Calculated properties

## CH3N(CH3)CH2C(CH3)O adsorbate on NiAl(100), Al-terminated
optB88-vdW//rev-vdW-DF2 results
remark: the same calculation in rev-vdW-DF2 missed its lab check
adsorption energy E_ads (negative = bound): -3.51 eV
formation energy relative to CH4(g), H2O(g), NH3(g) and H2(g): 1.83 eV

## single nickel adatom at the B-type step edge, with its triangular microfacet, on hafnium (0001)
transition-state theory on RPBE with PBEsol's prefactor results
remark: the same calculation in r2SCAN+rVV10 missed its lab check on barriers; the prefactor is assumed, and may be tenfold off
rate constant k(25 °C) per path for descent of the step by the exchange mechanism: 5.8 s⁻¹
rate constant k(100 °C) per path for descent of the step by the exchange mechanism: 1300 s⁻¹
rate constant k(250 °C) per path for descent of the step by the exchange mechanism: 610000 s⁻¹
rate constant k(400 °C) per path for descent of the step by the exchange mechanism: 1.9e+07 s⁻¹

## rock-salt PbSe, Cr at an interstitial site (Cr(i)), at the chemical-potential limit giving the lowest formation energy, Δμ(Cr) = -0.17 eV (elemental reference)
r²SCAN+rVV10 with HSE06 band edges results
remark: a lower state may be missing; not checked against measurements
E_f(q = +3, EF = E_VBM): 0.66 eV
E_f(q = +2, EF = E_VBM): 0.58 eV
E_f(q = +1, EF = E_VBM): 0.77 eV
formation energy for EF in the middle of the band gap: 1.13 eV

## hydroxylated anatase TiO2(001), with 4.7 terminal OH per nm², Cl atom (in Cl3Ti; bonded to Ti; one of 2 alike) of the adsorbed product of the step O-H* + TiCl4 → O-TiCl3* + HCl, coverage 0.78 per nm²
r²SCAN on r²SCAN+rVV10 geometries results
remark: the real surface's full reconstruction is left out; the product may have lower forms
Bader atomic charge q(Cl) in the core-hole final state, hole charge counted: 0.12 e
ΔN_Bader of the adsorbate (core-hole state minus ground state, overestimates charge transfer): 0.27